AuCs4HCl2 [P2/m], chlorine-site bromine (site 1 of 2), 1 in 8 by SevenNet-l3i5+D3(BJ) (machine-learned potential) → substitution energy 0.17 eV
Fe2O3 [R-3c], iron-site antimony, 1 in 16 by r2SCAN+rVV10 (remark: doubtful: the cells may be in different spin or electronic states, so their differences needn't come from the stated change) → substitution energy -0.32 eV
TiHfN2O [I4mm], titanium-site vanadium, 1 in 5 by DFT (r2SCAN) → substitution energy 2.03 eV
CuLa2SbS5 [Ima2], antimony-site mercury, 1 in 4 by r2SCAN+SOC (remark: doubtful: it includes the strain energy of another functional's geometry) → substitution energy 1.82 eV